Computed values

When a TiVIr2(010) slab (space group #63) is calculated with r2SCAN, the E_surf is 2.95 J m⁻².